Compound; Case; Method; Remark; Result
initially clean AlN(10-10) after adsorption of 8.6 H atoms per nm²; periodic surface cell, 0.93 nm² in area; r2SCAN+rVV10; from a provisional projection; "pre-modification mean ICOHP of the back bonds to N that survive, at surface Al that becomes bonded to 1 added H -6.41 eV; ICOHP_avg,after of retained Al–N back bonds for surface Al coordinated by 1 added H -5.18 eV"
alpha-quartz SiO2; tin-carbon pair (Sn_Si–C_Si), charge 0, atom: O with 1 C at 1.39 Å and 1 Sn at 1.95 Å, 1.4 Å from the defect; HSE06 ΔSCF on r2SCAN geometries; such values missed their lab check; EB(O 1s) − EB(O 1s, perfect crystal) 0.04 eV
rutile TiO2 with 1 N for O and 1 F for O in 16 formula units; lowest arrangement found, stress-free, space group Fmm2, the ideal rutile cell's axes a ≤ b, single domain at 0 K and fixed strain; LDA; "the same calculation in r2SCAN+rVV10 missed its lab check; functionals disagree over twofold along one direction; functionals disagree on how polar it is; the cell is polar, so this may be a frozen ferroelectric's response; undoped rutile TiO2 comes out much too soft"; "minimum principal static relative permittivity 136; intermediate principal static dielectric constant 271; maximum principal static relative permittivity 291"
the reaction N(CH3)2* + H2O* → HN(CH3)2* + OH* on Mo(321); -; r2SCAN+rVV10//rev-vdW-DF2; not checked against measurements; reaction energy with each species adsorbed separately -0.57 eV
amorphous HfO2 with 6.7 OH per nm²; "surface O atom (bonded to 3 Hf; 3.9 Å below the adsorbate-free surface's top heavy atom) beside intact adsorbed TaCl5, coverage 0.84 per nm²"; HSE06 ΔSCF on r2SCAN+rVV10 geometries; "its lab check passed, but had no case like this; one small patch, and a learned potential made the glass; a bond of the surface opens"; "O 1s XPS peak position on a binding-energy scale zeroed at the adsorbate-free surface's vacuum level and calibrated with one measured line 534.20 eV; O 1s core-level shift with respect to the substrate line -0.15 eV"
initially bare TiN(100), then modified (N replaced by 2 O: 8.4 per nm²); recoil ejection of O from the surface, PKA: outermost O with 2 O–Ti bonds to the surface, E_PKA = 11.01 eV, direction: outward normal, cell: 0.71 nm², temperature: 0 K, one trajectory; r2SCAN molecular dynamics; -; "force on O at 4.76 fs (positive back toward the surface) 4.38 eV/Å; force on O at 10.06 fs (positive back toward the surface) 5.78 eV/Å; force on O at 15.39 fs (positive back toward the surface) 4.93 eV/Å; force on O at 23.5 fs (positive back toward the surface) 2.27 eV/Å; force on O at 33.53 fs (positive back toward the surface) 1.45 eV/Å; force on O at 43.43 fs (positive back toward the surface) 0.90 eV/Å"
the aqueous cleavage of the Si-O bond of Si(NHSiH3)2(OH)-OSiH3 (a cluster model of silicon oxynitride) by acid hydrolysis with H3O⁺; 3 further explicit waters, etchant at 1 mol/L, an alternative to the lowest path found, associative path; LC-ωPBE-D3(BJ)/SMD//B3LYP-D4; this method missed its lab check; Gibbs energy of activation at 25 °C taken as the largest increase from the reactants or any preceding minimum 72.4 kJ/mol
addition WOCl4(g) + HCl(g) → W(OH)Cl5(g); -; transition-state theory with Eckart tunneling on ωB97M-V//ωB97X-D3(BJ); "not checked against measurements; may be far slower at low pressure"; "decadic logarithm of the reaction rate constant in cm³ per molecule per second at 100 °C in the high-pressure limit -26.5; decadic logarithm of the reaction rate constant in cm³ per molecule per second at 200 °C in the high-pressure limit -23.8; decadic logarithm of the reaction rate constant in cm³ per molecule per second at 300 °C in the high-pressure limit -21.9; decadic logarithm of the reaction rate constant in cm³ per molecule per second at 400 °C in the high-pressure limit -20.6"
clean W(110); "reaction [C2H3O2]* + Mo(cht)(CO)3 → [C2H3O2]Mo(cht)(CO)2* + CO (Mo(cht)(CO)3 = tricarbonyl(cycloheptatriene)molybdenum) at a full inhibitor layer of acetic acid (bound by AcOH → C2H3O2* + ½ H2; 7.4 per nm²), less one molecule per cell,, supercell area 1.48 nm², p_gas = 10 Pa"; transition-state theory on rev-vdW-DF2//r2SCAN+rVV10; "not checked against measurements; a lower path may exist; from a constrained structure, not a true saddle; with estimated vibrations"; "log10 of the net turnover frequency in s⁻¹ at 150 °C, neglecting competing reactions -26.2; log10 of the net turnover frequency in s⁻¹ at 250 °C, neglecting competing reactions -22.1; log10 of the net turnover frequency in s⁻¹ at 350 °C, neglecting competing reactions -19.2"
the reaction Al(N(CH3)2)(CH3)2* → Al(CH3)2* + N(CH3)2* on Al/Sc-terminated Al3Sc(111); -; rev-vdW-DF2; this method puts whole depositions too far uphill; reaction energy with each species adsorbed separately 0.20 eV
amorphous InGaZnO4; "Ga atom (bonded to 4 O; to 5 O without the defect; 3.48 Å from the defect) at an O vacancy (charge +2; the missing O was bonded to 1 In, 1 Ga and 1 Zn; nearest metals Ga at 2.1 Å, Zn at 2.1 Å, In at 2.5 Å, Ga at 3.0 Å and Zn at 3.4 Å)"; r²SCAN; "not checked against measurements; a learned potential made the glass; without the cell's charged background, about 0.2 eV higher per unit of positive charge; with the core hole its sign may differ"; "initial-state Ga 1s core-level shift (CLS) from the mean Ga binding energy in the defect-free film 0.48 eV; initial-state Ga 1s core-level shift (CLS) from the same atom's binding energy in the pristine structure 0.08 eV"
c-Si; hydrogen-zinc pair (H_i–Zn_Si), charge 0, spin 1/2, about C1 symmetry, nucleus: Si with 4 Si at 2.36 to 2.37 Å, 7.77 Å from the atom with the most spin; r2SCAN on HSE06 geometries; probably depends on the cell's size; local spin population from Voronoi analysis 0.024 electrons
gaseous As(vinyl)2; name: divinylarsenic; r2SCAN-D4//ωB97X-D3(BJ); not checked against measurements; "IP_vert 7.51 eV; AIE 7.49 eV; E(neutral) − E(anion) with both at the neutral equilibrium geometry 1.18 eV; EA (adiabatic) 1.31 eV; first VDE of the corresponding monoanion 1.32 eV"
single Cl-for-S substitution in a freestanding 2H-MoS2 monolayer strained in plane to εxx = εyy = +2%; -; rev-vdW-DF2; "a carrier spreads over the cell; not checked against measurements"; E_form (neutral) relative to the isolated Cl2 molecule and α-S 1.00 eV
amorphous In-Ga-Zn-O (In:Ga:Zn = 1:3:2); "O atom (bonded to 1 In and 2 Ga; 2.99 Å from the defect) at interstitial H (charge -1; as H on metal; nearest metals Zn at 1.8 Å, In at 1.9 Å, Ga at 2.7 Å, In at 3.2 Å and Ga at 3.2 Å)"; LAK on r2SCAN geometries; "such values missed their lab check; a learned potential made the glass; usually not the lowest form at this charge"; C_Q(¹⁷O) 5.16 MHz
gaseous AsO(OH); name: hydroxooxoarsenic; ωB97M-V//ωB97X-D3(BJ); -; "As(4p) character of the attached electron's orbital at the anion's equilibrium geometry 67 %; O(2p) character of the attached electron's orbital at the anion's equilibrium geometry 28 %; fraction of the relaxed anion's excess-electron orbital outside the occupied free-atom shells 5 %; root-mean-square orbital radius r_rms of the excess electron (relaxed anion) 1.8 angstrom"